DFT results

- vacant O site with nitrogen introduced, located close to where amorphous Al$_{2}$O$_{3}$ meets the (001) face of bixbyite In$_{2}$O$_{3}$, within non-crystalline Al$_{2}$O$_{3}$, 5.2 Å from interface no. 1: HSE06 (remark: one site in one model; the passivant doesn't stay bonded at the defect; includes a wider rearrangement of the stack; its depth differs with its charge; this method missed its lab check) +5/+4 thermodynamic transition level with respect to the VBM of bixbyite In$_{2}$O$_{3}$ 1.25 eV